Calculated properties

Within r2SCAN, the (101̄0) surface of hexagonal Zr₅Sn₃B (P6₃/mcm, #193) is found to have an E_surf of 1.41 J/m^2.

Within r2SCAN+U, a neutral Fe vacancy in FeSnF6 (P-1) is found to have a net moment change per monovacancy (ΔM_vac) of 4.42 Bohr magnetons.

HfSe2S (P21/m) was studied in HSE06, where its calculated energy band gap equals 1.24 eV.

Within r2SCAN, the (101̄) surface of monoclinic Na₂ReO₃ (C2/m, #12) is found to have an E_surf of 0.81 J/m^2.